First-principles data

We ran PBEsol ΔSCF on r²SCAN geometries on C on O's site next to S on O's site in monoclinic HfO2 (space group P21/c) (charge -2, on the O site with 4 Hf at 2.14 to 2.25 Å and the O site with 3 Hf at 2.04 to 2.14 Å, atom: Hf with 1 C at 2.09 Å, 5 O at 2.12 to 2.27 Å and 1 S at 2.39 Å, 2.1 Å from the defect) (remark: such values missed their lab check, which had only other elements; the frozen core may make Hf's shifts 10 to 20% too large) and found that its Hf 4f core-level shift relative to the perfect crystal is -1.57 eV.